First-principles data

VCu2 (101) in I4/mmm, no. 139, 9.8 Å film by MS-PBEl (remark: doubtful: it includes the strain energy of another functional's geometry) → E_surf 2.18 J m-2
Zn2In3 (100) in P4/mbm, no. 127, 10.8 Å film by r2SCAN meta-GGA → E_surf 0.53 J m-2